Simulation summary

rearranged form of fluorinated rutile TiO2(110), with terminal F and bridging F, after replacing 3.5 O per nm² by 2 F each, surface unit cell of 1.15 nm² / r²SCAN+rVV10 (remark: a rebuilt layer, which a real surface needn't reach; from a provisional projection; sensitive to the slab's thickness) / mean F-Ti ICOHP (added F bonded to 1 Ti) -6.35 eV / mean F-Ti bond order ICOBI (added F bonded to 1 Ti) 0.97